At the RPBE//rev-vdW-DF2 level, the conversion of Al(CH3CH(CH2)CH3)F2(ad) to Al(CH3CH(CH2)CH3)F(ad) + F(ad) on the mixed Al/Ir termination of IrAl(110) shows a forward activation barrier from the adsorbed reactant of 0.63 eV and an E_TS relative to the gas-phase reactant of -0.55 eV. According to RPBE//rev-vdW-DF2, AlH(CH3)Cl* → AlH(CH3)* + Cl* on Al/Ni-terminated NiAl(110) has a forward activation barrier from the adsorbed reactant of 0.63 eV and an E_TS relative to the gas-phase reactant of -0.56 eV. At the optB88-vdW//rev-vdW-DF2 level, the surface reaction SiH2Cl2_ads → SiHCl2_ads + H_ads on single-crystal Mo(111) (remark: the same calculation in rev-vdW-DF2 missed its lab check; it probably has a faster way to split) shows a forward activation barrier from the adsorbed reactant of 0.06 eV and an E_TS relative to the gas-phase reactant of -1.89 eV. At the r2SCAN+rVV10//rev-vdW-DF2 level, the reaction Ru(cyclo[C(CH2CH2)CHCHCHCHCH])* → Ru* + cyclo[C(CH2CH2)CHCHCHCHCH]* on Ru(10-15) (remark: the same calculation in rev-vdW-DF2 missed its lab check; the barrier may be too low, as DFT didn't follow the whole path) shows a forward activation barrier from the adsorbed reactant of 1.03 eV. According to r2SCAN+rVV10//rev-vdW-DF2, the reaction Ti(N(CH3)2)* → Ti(CH3NCH2)* + H* on Si/Ti-terminated C54-TiSi2(131) (axes a < b < c) (remark: the same calculation in rev-vdW-DF2 missed its lab check; the barrier may be too low, as DFT didn't follow the whole path) has a forward activation barrier from the adsorbed reactant of 0.60 eV. According to r2SCAN+rVV10//rev-vdW-DF2, the reaction Ta((CH3)3CN)(N(CH3)2)2* → Ta((CH3)3CN)(N(CH3)2)* + N(CH3)2* on Al-terminated Al3Ta(110) (remark: the same calculation in rev-vdW-DF2 missed its lab check) has a forward activation barrier from the adsorbed reactant of 0.75 eV. At the r2SCAN+rVV10//rev-vdW-DF2 level, the reaction Rh(chd)* → Rh* + chd* on Rh(111) (chd: 1,3-cyclohexadiene) (remark: the same calculation in rev-vdW-DF2 missed its lab check; DFT didn't follow the whole path; the slab's lower magnetic state isn't used) shows a forward activation barrier from the adsorbed reactant of 0.73 eV. At the r2SCAN+rVV10//rev-vdW-DF2 level, the reaction cyclo[CH(SiCl3)CHCHCHCH]* → cyclo[CH(SiCl2)CHCHCHCH]* + Cl* on Si-terminated hexagonal MoSi2(10-11) (remark: the same calculation in rev-vdW-DF2 missed its lab check; the barrier may be too low, as DFT didn't follow the whole path) shows a forward activation barrier from the adsorbed reactant of 1.58 eV and an E_TS relative to the gas-phase reactant of 0.02 eV. At the optB88-vdW//rev-vdW-DF2 level, the splitting of surface-bound HCO into surface-bound CH and one oxygen adatom on the (001) face of beta-Mo2N terminated by molybdenum and nitrogen (remark: the same calculation in rev-vdW-DF2 missed its lab check) shows a forward activation barrier from the adsorbed reactant of 1.21 eV. According to rev-vdW-DF2, scission of surface-bound Al(CH3)2 into surface-bound Al(CH3) and CH3 on the Al termination of θ-CuAl2(001) (remark: this method missed its lab check) has a forward activation barrier from the adsorbed reactant of 0.08 eV. At the RPBE//rev-vdW-DF2 level, the elementary step C2H6_ad → 2 CH3_ad on Si-terminated NbSi2(10-12) (remark: the reactant is unbound in this method, so this means little) shows a forward activation barrier from the adsorbed reactant of 2.49 eV. At the optB88-vdW//rev-vdW-DF2 level, SiClF* → SiCl* + F* on Co/Si-terminated CoSi(100) (remark: the same calculation in rev-vdW-DF2 missed its lab check) shows a forward activation barrier from the adsorbed reactant of 0.65 eV. At the r2SCAN+rVV10//rev-vdW-DF2 level, the TiSi(210) surface reaction SiHCl2* → SiHCl* + Cl* (Si-terminated slab, cell edges b < c < a) (remark: the same calculation in rev-vdW-DF2 missed its lab check) shows a forward activation barrier from the adsorbed reactant of 0.20 eV. According to optB88-vdW//rev-vdW-DF2, the reaction Ti(N(CH3)2)Cl2* → Ti(N(CH3)2)Cl* + Cl* on Al-terminated Al3Ti(110) (remark: the same calculation in rev-vdW-DF2 missed its lab check) has a forward activation barrier from the adsorbed reactant of 0.47 eV. At the RPBE//rev-vdW-DF2 level, CH3C(C)(CH3)NH2* dissociation into CH3C(C)CH3* and NH2* on Ir(111) shows a forward activation barrier from the adsorbed reactant of 0.89 eV. At the rev-vdW-DF2 level, the loss of one ligand from Al(N(CH3)2)3* to form Al(N(CH3)2)2* and N(CH3)2* on aluminum/cobalt-terminated CoAl(110) (remark: this method missed its lab check; the program warned about an electronic state; the barrier may be far too high, as the path may not begin at the reactant's lowest pose) shows a forward activation barrier from the adsorbed reactant of 0.47 eV and an E_TS relative to the gas-phase reactant of -2.08 eV. At the RPBE//rev-vdW-DF2 level, the surface reaction OCHNCHO_ads → CHNCHO_ads + O_ads on single-crystal Cu(111) shows a forward activation barrier from the adsorbed reactant of 2.44 eV. According to RPBE//rev-vdW-DF2, the reaction Ru(CH3C(CH2)C(CH2)CH2)(CO)3* → Ru(CO)3* + CH3C(CH2)C(CH2)CH2* on Ru/Si-terminated CsCl-type RuSi(110) has a forward activation barrier from the adsorbed reactant of 0.49 eV. At the optB88-vdW//rev-vdW-DF2 level, COH* dissociation into OH* and C* on the Al-terminated RuAl(100) surface (remark: the same calculation in rev-vdW-DF2 missed its lab check) shows a forward activation barrier from the adsorbed reactant of 0.01 eV. At the optB88-vdW//rev-vdW-DF2 level, SiH2Cl* ⟶ SiH2* + Cl* at the Ni-terminated (100) facet of δ-phase Ni2Si (lattice constants b < a < c) (remark: the same calculation in rev-vdW-DF2 missed its lab check) shows a forward activation barrier from the adsorbed reactant of 0.41 eV. At the r2SCAN+rVV10//rev-vdW-DF2 level, *SiH3N(CH3)2 → *N(CH3)2 + *SiH3 on the Si-terminated (111) facet of CoSi2 (remark: the same calculation in rev-vdW-DF2 missed its lab check; the surface itself rearranges; only an estimate, as no saddle converged) shows a forward activation barrier from the adsorbed reactant of 0.73 eV and an E_TS relative to the gas-phase reactant of -0.42 eV. According to optB88-vdW//rev-vdW-DF2, the reaction Ti(CH3CH(CH3)O)4(NH2)* → Ti(CH3CH(CH3)O)4(NH)* + H* on N/Ti-terminated TiN(100) (remark: the same calculation in rev-vdW-DF2 missed its lab check) has a forward activation barrier from the adsorbed reactant of 1.44 eV. At the RPBE//rev-vdW-DF2 level, the reaction SiH3F* → SiH2F* + H* on Si/Ti-terminated Ti5Si3(0001) (remark: the program warned about an electronic state; the saddle has no imaginary mode on a rigid slab; its magnetic state may differ from rev-vdW-DF2's; the barrier may be too low, as DFT didn't follow the whole path; it probably has a faster way to split; the saddle is mainly another motion than the bond's breaking) shows a forward activation barrier from the adsorbed reactant of 0.61 eV. At the rev-vdW-DF2 level, Al(CH3)3F* → Al(CH3)3* + F* on Al/Rh-terminated RhAl(110) (remark: this method missed its lab check; only an estimate, as no saddle converged; the top lies below the separated reactants or products) shows a forward activation barrier from the adsorbed reactant of 0.01 eV. According to optB88-vdW//rev-vdW-DF2, Ta(NH2)Cl2(ads) → TaCl2(ads) + NH2(ads) on ε-TaN(10-11) (N termination) (remark: the same calculation in rev-vdW-DF2 missed its lab check) has a forward activation barrier from the adsorbed reactant of 0.67 eV. At the optB88-vdW//rev-vdW-DF2 level, the dissociation of Al(N(CH3)2)F* into AlF* and N(CH3)2* on Al-terminated γ-TiAl(110) (remark: the same calculation in rev-vdW-DF2 missed its lab check) shows a forward activation barrier from the adsorbed reactant of 0.89 eV.